Computed values

r2SCAN meta-GGA predicts that tetragonal IrPtGa₄ in I4₁/amd, No. 141 has an electron occupation of the 5d subshell per iridium atom of 8.1, a band center ε_5d − E_F of occupied Ir states of -2.99 eV, an electron occupation of the 5d subshell per platinum atom of 9.0, a band center ε_5d − E_F of occupied Pt states of -3.97 eV, an electron occupation of the 4s subshell per gallium atom of 1.1 and a band center ε_4s − E_F of occupied Ga states of -6.94 eV.

r2SCAN+U gives orthorhombic TlCu₄F₇ in Immm, No. 71 an electron occupation of the 6s subshell per thallium atom of 1.9, a band center ε_6s − E_F of occupied Tl states of -4.38 eV, an electron occupation of the 6p subshell per thallium atom of 0.4, a band center ε_6p − E_F of occupied Tl states of -5.51 eV, an electron occupation of the 3d subshell per copper atom of 9.5 and a band center ε_3d − E_F of occupied Cu states of -3.01 eV.

r2SCAN meta-GGA gives tetragonal FrCuF₃ in I4/mcm, No. 140 an electron occupation of the 3d subshell per copper atom of 9.1, a centroid of the occupied Cu 3d PDOS (E_VBM = 0) of -1.43 eV, an electron occupation of the 2p subshell per fluorine atom of 5.7 and a centroid of the occupied F 2p PDOS (E_VBM = 0) of -2.81 eV.

r2SCAN meta-GGA predicts that Sr2La3Sn4 in P21/c has an electron occupation of the 5p subshell per tin atom of 3.3 and a band center ε_5p − E_F of occupied Sn states of -1.75 eV.

r2SCAN meta-GGA gives orthorhombic Sm₃Co₂Ge₃ in Cmcm, No. 63 an electron occupation of the 4p subshell per germanium atom of 3.1 and a band center ε_4p − E_F of occupied Ge states of -2.54 eV.

r2SCAN meta-GGA predicts that La2Au3 in R-3m has an electron occupation of the 5d subshell per lanthanum atom of 2.1, a band center ε_5d − E_F of occupied La states of -2.52 eV, an electron occupation of the 4f subshell per lanthanum atom of 0.2, a band center ε_4f − E_F of occupied La states of -2.27 eV, an electron occupation of the 5d subshell per gold atom of 9.6 and a band center ε_5d − E_F of occupied Au states of -4.87 eV.

r2SCAN meta-GGA gives orthorhombic TaNbFe in Ima2, No. 46 an electron occupation of the 5d subshell per tantalum atom of 4.0, a band center ε_5d − E_F of occupied Ta states of -2.00 eV, an electron occupation of the 4d subshell per niobium atom of 4.3, a band center ε_4d − E_F of occupied Nb states of -2.01 eV, an electron occupation of the 3d subshell per iron atom of 6.8 and a band center ε_3d − E_F of occupied Fe states of -2.39 eV.

r2SCAN meta-GGA predicts that tetragonal Sc₃Ir₅Si₂ in P4/mbm, No. 127 has an electron occupation of the 3d subshell per scandium atom of 1.8, a band center ε_3d − E_F of occupied Sc states of -2.60 eV, an electron occupation of the 5d subshell per iridium atom of 8.1, a band center ε_5d − E_F of occupied Ir states of -3.20 eV, an electron occupation of the 3p subshell per silicon atom of 2.8 and a band center ε_3p − E_F of occupied Si states of -5.28 eV.

r2SCAN meta-GGA predicts that tetragonal Ba₂Au₃Zn₄Sn in P-4m2, No. 115 has an electron occupation of the 5p subshell per barium atom of 6.0, a band center ε_5p − E_F of occupied Ba states of -13.78 eV, an electron occupation of the 5d subshell per gold atom of 9.8, a band center ε_5d − E_F of occupied Au states of -4.73 eV, an electron occupation of the 3d subshell per zinc atom of 10 and a band center ε_3d − E_F of occupied Zn states of -7.51 eV.

r2SCAN meta-GGA gives CaNi2Ga3 in Cmcm an electron occupation of the 3d subshell per nickel atom of 8.9, a band center ε_3d − E_F of occupied Ni states of -2.11 eV, an electron occupation of the 4s subshell per gallium atom of 1.2, a band center ε_4s − E_F of occupied Ga states of -6.97 eV, an electron occupation of the 4p subshell per gallium atom of 2.5 and a band center ε_4p − E_F of occupied Ga states of -3.45 eV.

r2SCAN meta-GGA predicts that orthorhombic La₂YRhAl₃Si₂ in Amm2, No. 38 has an electron occupation of the 5d subshell per lanthanum atom of 2.3, a band center ε_5d − E_F of occupied La states of -2.48 eV, an electron occupation of the 4f subshell per lanthanum atom of 0.2, a band center ε_4f − E_F of occupied La states of -1.85 eV, an electron occupation of the 4d subshell per yttrium atom of 2.1 and a band center ε_4d − E_F of occupied Y states of -2.49 eV.

r2SCAN+rVV10 gives monoclinic (ClO₂)BF₄ in Cc, No. 9 an electron occupation of the 2p subshell per boron atom of 0.8, a centroid of the occupied B 2p PDOS (E_VBM = 0) of -4.02 eV, an electron occupation of the 3p subshell per chlorine atom of 2.7, a centroid of the occupied Cl 3p PDOS (E_VBM = 0) of -6.69 eV, an electron occupation of the 2p subshell per oxygen atom of 4.3 and a centroid of the occupied O 2p PDOS (E_VBM = 0) of -3.18 eV.

r2SCAN meta-GGA gives orthorhombic Rh₂AsO₆ in Pnnm, No. 58 an electron occupation of the 4d subshell per rhodium atom of 7.1, a band center ε_4d − E_F of occupied Rh states of -3.10 eV, an electron occupation of the 4s subshell per arsenic atom of 0.7, a band center ε_4s − E_F of occupied As states of -10.54 eV, an electron occupation of the 4p subshell per arsenic atom of 1.1 and a band center ε_4p − E_F of occupied As states of -7.21 eV.

r2SCAN meta-GGA predicts that Ti3Pd6Sn in P-1 has an electron occupation of the 5p subshell per tin atom of 2.9 and a band center ε_5p − E_F of occupied Sn states of -3.89 eV.

r2SCAN meta-GGA gives tetragonal TiNbCu in P4/nmm, No. 129 an electron occupation of the 3d subshell per titanium atom of 2.9, a band center ε_3d − E_F of occupied Ti states of -1.55 eV, an electron occupation of the 4d subshell per niobium atom of 4.4, a band center ε_4d − E_F of occupied Nb states of -1.72 eV, an electron occupation of the 3d subshell per copper atom of 9.7 and a band center ε_3d − E_F of occupied Cu states of -3.37 eV.

r2SCAN meta-GGA gives orthorhombic Ca₃Pd₄Si₄ in Immm, No. 71 an electron occupation of the 4d subshell per palladium atom of 9.4, a band center ε_4d − E_F of occupied Pd states of -3.81 eV, an electron occupation of the 3p subshell per silicon atom of 3.2 and a band center ε_3p − E_F of occupied Si states of -3.00 eV.

r2SCAN meta-GGA gives hexagonal Pt₂InSn₂ in P6₃/mmc, No. 194 an electron occupation of the 5s subshell per tin atom of 1.4, a band center ε_5s − E_F of occupied Sn states of -7.57 eV, an electron occupation of the 5p subshell per tin atom of 2.4 and a band center ε_5p − E_F of occupied Sn states of -3.85 eV.

r2SCAN+rVV10 predicts that monoclinic La₆BiP₂S₃ in C2/m, No. 12 has an electron occupation of the 5d subshell per lanthanum atom of 2.0, an electron occupation of the 4f subshell per lanthanum atom of 0.2, a band center ε_4f − E_F of occupied La states of -2.31 eV, an electron occupation of the 6s subshell per bismuth atom of 1.5, a band center ε_6s − E_F of occupied Bi states of -10.73 eV and an electron occupation of the 6p subshell per bismuth atom of 3.6.

r2SCAN meta-GGA gives monoclinic Au₈Al₂Ge in C2/m, No. 12 an electron occupation of the 4p subshell per germanium atom of 2.9 and a band center ε_4p − E_F of occupied Ge states of -4.05 eV.

r2SCAN meta-GGA predicts that orthorhombic La₂Ir₅P₃ in Ibam, No. 72 has an electron occupation of the 3p subshell per phosphorus atom of 3.4 and a band center ε_3p − E_F of occupied P states of -5.33 eV.

r2SCAN meta-GGA gives V3CoIr6 in P21/m an electron occupation of the 3d subshell per vanadium atom of 3.9, a band center ε_3d − E_F of occupied V states of -2.35 eV, an electron occupation of the 3d subshell per cobalt atom of 7.7, a band center ε_3d − E_F of occupied Co states of -2.64 eV, an electron occupation of the 5d subshell per iridium atom of 7.9 and a band center ε_5d − E_F of occupied Ir states of -3.74 eV.

r2SCAN+rVV10 gives C16H14F3N3O3 in P-1 an electron occupation of the 2p subshell per nitrogen atom of 3.1, a centroid of the occupied N 2p PDOS (E_VBM = 0) of -5.77 eV, an electron occupation of the 2p subshell per fluorine atom of 5.0 and a centroid of the occupied F 2p PDOS (E_VBM = 0) of -6.60 eV.

r2SCAN meta-GGA gives monoclinic Rb₂(NH₃)₂C₂ in C2/m, No. 12 an electron occupation of the 4p subshell per rubidium atom of 6.0, a centroid of the occupied Rb 4p PDOS (E_VBM = 0) of -10.54 eV, an electron occupation of the 2p subshell per carbon atom of 3.0, a centroid of the occupied C 2p PDOS (E_VBM = 0) of -0.96 eV, an electron occupation of the 2p subshell per nitrogen atom of 4.4 and a centroid of the occupied N 2p PDOS (E_VBM = 0) of -5.07 eV.

r2SCAN meta-GGA gives Pt6Ga2B in Fm-3m an electron occupation of the 5d subshell per platinum atom of 9.0, a band center ε_5d − E_F of occupied Pt states of -4.18 eV, an electron occupation of the 4s subshell per gallium atom of 1.2, a band center ε_4s − E_F of occupied Ga states of -7.81 eV, an electron occupation of the 4p subshell per gallium atom of 2.1 and a band center ε_4p − E_F of occupied Ga states of -5.29 eV.

r2SCAN meta-GGA gives hexagonal YNi₃AuB in P6/mmm, No. 191 an electron occupation of the 4d subshell per yttrium atom of 2.1, a band center ε_4d − E_F of occupied Y states of -3.21 eV, an electron occupation of the 3d subshell per nickel atom of 8.8, a band center ε_3d − E_F of occupied Ni states of -2.23 eV, an electron occupation of the 5d subshell per gold atom of 9.6 and a band center ε_5d − E_F of occupied Au states of -5.24 eV.

r2SCAN meta-GGA gives Li4MoO5 in P-1 an electron occupation of the 4d subshell per molybdenum atom of 3.4, a centroid of the occupied Mo 4d PDOS (E_VBM = 0) of -4.21 eV, an electron occupation of the 2p subshell per oxygen atom of 5.0 and a centroid of the occupied O 2p PDOS (E_VBM = 0) of -2.01 eV.

r2SCAN+U predicts that tetragonal Cs₂KUF₈ in I-4m2, No. 119 has an electron occupation of the 5p subshell per cesium atom of 5.9, a centroid of the occupied Cs 5p PDOS (E_VBM = 0) of -6.24 eV, an electron occupation of the 3p subshell per potassium atom of 6.0, a centroid of the occupied K 3p PDOS (E_VBM = 0) of -11.84 eV, an electron occupation of the 6d subshell per uranium atom of 1.3 and a centroid of the occupied U 6d PDOS (E_VBM = 0) of -4.48 eV.

r2SCAN meta-GGA gives ScZn3 in Cmcm an electron occupation of the 3d subshell per scandium atom of 2.4, a band center ε_3d − E_F of occupied Sc states of -1.62 eV, an electron occupation of the 3d subshell per zinc atom of 10 and a band center ε_3d − E_F of occupied Zn states of -7.48 eV.

r2SCAN+rVV10 gives Li2SrPbCl6 in R3 an electron occupation of the 6s subshell per lead atom of 2.0, a centroid of the occupied Pb 6s PDOS (E_VBM = 0) of -5.76 eV, an electron occupation of the 6p subshell per lead atom of 1.2, an electron occupation of the 3p subshell per chlorine atom of 5.7 and a centroid of the occupied Cl 3p PDOS (E_VBM = 0) of -1.62 eV.

r2SCAN+rVV10 gives monoclinic C₁₆H₈F₃I₃N₂ in Pc, No. 7 an electron occupation of the 2p subshell per carbon atom of 2.7, a centroid of the occupied C 2p PDOS (E_VBM = 0) of -5.31 eV, an electron occupation of the 1s subshell per hydrogen atom of 0.7, a centroid of the occupied H 1s PDOS (E_VBM = 0) of -6.20 eV, an electron occupation of the 2p subshell per nitrogen atom of 3.6 and a centroid of the occupied N 2p PDOS (E_VBM = 0) of -4.01 eV.

r2SCAN meta-GGA predicts that cubic Rb₂HgCdF₆ in Fm-3m, No. 225 has an electron occupation of the 4p subshell per rubidium atom of 6.0, a centroid of the occupied Rb 4p PDOS (E_VBM = 0) of -8.76 eV, an electron occupation of the 5d subshell per mercury atom of 9.9, a centroid of the occupied Hg 5d PDOS (E_VBM = 0) of -4.10 eV, an electron occupation of the 4d subshell per cadmium atom of 9.9 and a centroid of the occupied Cd 4d PDOS (E_VBM = 0) of -5.70 eV.

r2SCAN+rVV10 predicts that orthorhombic Pb₆MoO₆(BO₃)₂ in Cmcm, No. 63 has an electron occupation of the 2p subshell per boron atom of 1.0, a centroid of the occupied B 2p PDOS (E_VBM = 0) of -5.14 eV, an electron occupation of the 2p subshell per oxygen atom of 4.9 and a centroid of the occupied O 2p PDOS (E_VBM = 0) of -3.30 eV.